Computed values

[Fe(C6H12NO4)(H2O)2]2+ in water, distorted octahedral, sextet, ligand bound by 2 alcohol OH, 1 amine N and 1 carboxyl O, protonated at coordinated alcohol O ×2; ligand, in any protonation state: bicinate by ωB97M-V/SMD//B3LYP-D4 with no outer waters => intrinsic atomic orbital charge on Fe 1.91 e, intrinsic atomic orbital charge on the bicinate ligand -0.19 e, mean intrinsic atomic orbital charge per water ligand 0.14 e, intrinsic atomic orbital charge on the most positive H 0.458 e, spin population on Fe 4.32